Calculations on Si on P's site at the P core of the perfect 60° dislocation in indium phosphide InP [F-43m, No. 216] (Burgers vector 1/2⟨110⟩, line along ⟨110⟩, glide plane (111), core structure: glide set, with a 5/7 ring and a single period, one defect per 16.7 Å of line) with r²SCAN yield a nearest-neighbor distance of Si at the dislocation core, charge state +1 of 2.22 angstrom, a net atomic charge of Si at the dislocation core from Löwdin population analysis, charge state +1 of 0.06 e, a core-centre distance of the minimum-energy site, charge +1 of 1.0 angstrom and an excess Voronoi cell volume in the defect-free core at its preferred segregation site (charge state +1) of 1.0 %.

Calculations on Si on Sb's site at the Ga core of the 30° Shockley partial in gallium antimonide GaSb [F-43m, No. 216] (Burgers vector 1/6⟨112⟩, line along ⟨110⟩, glide plane (111), core structure: glide set, with its core atoms paired along the line, one defect per 17.3 Å of line) with r²SCAN yield a nearest-neighbor distance of Si at the dislocation core, charge state -1 of 2.38 angstrom, a net atomic charge of Si at the dislocation core from Löwdin population analysis, charge state -1 of -0.01 e, a core-centre distance of the minimum-energy site, charge -1 of 6.8 angstrom and an excess Voronoi cell volume in the defect-free core at its preferred segregation site (charge state -1) of -2.5 %.